Simulation summary

We ran r2SCAN+rVV10 on a single Nb adatom on Ag(100) and found that its distance to the nearest Ag atom (at its lowest site) is 2.79 Å, its height above the clean surface's outermost atom (at its lowest site) is 1.83 Å, its Bader charge (at its lowest site) is 0.61 e and its magnitude of its Hirshfeld spin moment (at its lowest site) is 3.30 μB.